First-principles data

Q: What does AM05 give for rock-salt BaS in Fm-3m, cubic (ε_[110] = +2%, uniaxial)?
A: The theoretical Eg is 2.28 eV.
In the lab, unstrained BaS (rock salt, Fm-3m) shows a band gap of 3.78 eV (indirect).

Q: What does HSE06 give for Cu2CdSnO4 (copper cadmium tin oxide) in P-3m1, trigonal (at 5 GPa)?
A: The theoretical Eg is 0.00 eV.

Q: What does PBE give for InGa2P3 (indium gallium phosphide) in C222_1, orthorhombic?
A: The theoretical Eg is 1.36 eV.

Task: estimate the HSEsol result for LaYO3 (lanthanum yttrium oxide) in P3m1, trigonal.
Answer: theoretical Eg 5.49 eV

Q: What does HSE03 give for a nanosheet of C?
A: The theoretical Eg is 0.00 eV.

Task: estimate the PBEsol0 result for TaN in I41md (-1% biaxial strain in the (110) plane) (remark: doubtful: the step to a band edge, which was taken from another method's bands, may not hold here).
Answer: theoretical Eg 1.73 eV
In the lab, unstrained TaN (ε, hexagonal, P-62m) shows a band gap of 0 eV (a metal, no gap).

Task: estimate the HSE06 result for a nanosheet of InGaSe2 (indium gallium selenide).
Answer: theoretical Eg 2.60 eV

Task: estimate the optB88-vdW result for AlB2N3 in Amm2.
Answer: theoretical Eg 2.53 eV

Task: estimate the PW91 result for Ba3ZrTi2O9 (barium zirconium titanium oxide) in Cmmm, orthorhombic (ε_[100] = -0.8%, uniaxial).
Answer: theoretical Eg 1.96 eV

Q: What does PBE0@PBE give for HfGeO4 in P-42_1m, tetragonal (biaxial ε∥ = +2.4%, (001) plane)?
A: The theoretical Eg is 4.83 eV.

Q: What does PBE give for GeZrO4 in R-3m, rhombohedral (constrained to the HfZrO4 lattice)?
A: The theoretical Eg is 1.18 eV.

Task: estimate the mBJ result for tetragonal perovskite PbTiO3.
Answer: theoretical Eg 2.58 eV

Task: estimate the HSE06@PBE result for InGa5As6 (indium gallium arsenide) in Pmm2, orthorhombic.
Answer: theoretical Eg 0.96 eV

Q: What does PBE+D3(BJ) give for TiReS2Se2 in Pm, monoclinic (biaxial ε∥ = +1%, (001) plane)?
A: The theoretical Eg is 0.00 eV.

Task: estimate the r2SCAN result for BiVO3 (bismuth vanadium oxide) in R3m, rhombohedral.
Answer: theoretical Eg 0.00 eV

Q: What does HSE06 give for Cd4SSe2Te in P3m1, trigonal (biaxially strained by +1% in the (0001) plane, cell otherwise fixed)?
A: The theoretical Eg is 0.63 eV.